DFT results

crystal & symmetry & case & functional & remark & result \\
\hline
hexagonal ZrSi$_2$ & P6$_4$22, no. 181 & - & r²SCAN & - & density of states within about 0.2 eV of the Fermi level 0.403 states/eV per atom \\
tetragonal TaGeAs & I4mm, no. 107 & - & r2SCAN+SOC & - & density of states within about 0.2 eV of the Fermi level 0.377 states/eV per atom; mean Fermi velocity 7.378 10⁵ m/s \\
tetragonal Ta$_3$Ni$_2$ & I4/mmm, no. 139 & - & r²SCAN & - & density of states within about 0.2 eV of the Fermi level 0.701 states/eV per atom \\
Y3AlN & Pm-3m & -1.6% biaxial strain in the (111) plane & PBEsol & - & density of states within about 0.2 eV of the Fermi level 0.370 states/eV per atom; Drude plasma energy (mean over directions) 3.280 eV; Drude plasma energy (in the basal plane) 3.287 eV; Drude plasma energy (along c) 3.264 eV; resistivity times mean free path, ρλ (mean over directions) 21.86 10⁻¹⁶ Ω m²; resistivity times mean free path, ρλ (in the basal plane) 21.87 10⁻¹⁶ Ω m² \\
HfWSi & Ima2 & - & AM05 & - & density of states within about 0.2 eV of the Fermi level 0.517 states/eV per atom \\
triclinic Hf$_3$STe$_3$Se$_2$ & P1, no. 1 & - & LDA & - & density of states within about 0.2 eV of the Fermi level 0.166 states/eV per atom \\
YGaH6 & R-3m & -1% biaxial strain in the (0001) plane & SCAN+rVV10 & - & density of states within about 0.2 eV of the Fermi level 0.074 states/eV per atom; energy relative to the unstrained cell 1.314 meV/atom; mean in-plane stress, positive in tension -1.964 GPa \\
cubic BaWF$_6$ & Fm$\bar{3}$m, no. 225 & - & rSCAN & doubtful: the average over energy may be far from the value at the Fermi level itself, and can even change the other way & density of states within about 0.2 eV of the Fermi level 1.972 states/eV per atom \\
rhombohedral BaRuPb$_2$O$_6$ & R$\bar{3}$, no. 148 & constrained to the CaRuPb$_2$O$_6$ lattice & OFR2 & - & density of states within about 0.2 eV of the Fermi level 0.324 states/eV per atom; spin polarisation near the Fermi level 1.87 %; largest spin moment on one atom 0.962 μB \\
Zr2Ru3GeSi3 & Amm2 & on the lattice of Zr2Ru3PdSi3 & HSE06 & - & density of states within about 0.2 eV of the Fermi level 0.345 states/eV per atom \\
tetragonal Ag$_8$Al & I4/mmm, no. 139 & +1.5% biaxial strain parallel to (110) & PBEsol & - & density of states within about 0.2 eV of the Fermi level 0.284 states/eV per atom; energy relative to the unstrained cell 2.465 meV/atom; mean in-plane stress, positive in tension 1.544 GPa \\
trigonal Sc$_6$Sn$_2$N & P$\bar{3}$m1, no. 164 & - & BLYP & - & density of states within about 0.2 eV of the Fermi level 1.388 states/eV per atom \\
monoclinic BaAs$_3$ & C2/m, no. 12 & +0.8% biaxial strain parallel to (001) & LDA & - & density of states within about 0.2 eV of the Fermi level 0.120 states/eV per atom \\
orthorhombic VMoS$_4$ & Amm2, no. 38 & - & r2SCAN+D3(BJ) & - & density of states within about 0.2 eV of the Fermi level 0.455 states/eV per atom \\
tetragonal PdNi$_2$Al & P4/mmm, no. 123 & -1.5% uniaxial strain parallel to [001] & r²SCAN & - & density of states within about 0.2 eV of the Fermi level 0.598 states/eV per atom; mean Fermi velocity 3.306 10⁵ m/s; spin polarisation near the Fermi level -64.36 %; largest spin moment on one atom 0.442 μB; energy relative to the unstrained cell 1.262 meV/atom; uniaxial stress, positive in tension -2.206 GPa \\
tetragonal La$_2$Y$_2$Pt$_2$O & I4/mmm, no. 139 & - & PBEsol & doubtful: the average over energy may be far from the value at the Fermi level itself, and can even change the other way & density of states within about 0.2 eV of the Fermi level 0.745 states/eV per atom \\